Computed values

ZnMoO4 (P21/c) | HSE | electronic permittivity: 3.47 | refractive index: 1.86 | birefringence: 0.039 | reflectance below the gap: 0.091 | electronic polarisability: 9.02 Å³ per formula unit
tetragonal Sr₃CaF₈ (I4/mmm) | r²SCAN | electronic permittivity: 2.17 | ionic permittivity: 4.79 | refractive index: 1.47 | birefringence: 0.000 | reflectance below the gap: 0.037 | electronic polarisability: 12.4 Å³ per formula unit
Ca4O(PO4)2 (P21) | HSE | electronic permittivity: 2.72 | refractive index: 1.65 | birefringence: 0.008 | reflectance below the gap: 0.060 | electronic polarisability: 17.1 Å³ per formula unit; vs experiment: refractive index = 1.651 (at 589 nm, middle principal value)
monoclinic Mg₄MnSe₅ (Cm) | HSE | electronic permittivity: 4.45 | refractive index: 2.11 | birefringence: 0.010 | reflectance below the gap: 0.127 | electronic polarisability: 32.9 Å³ per formula unit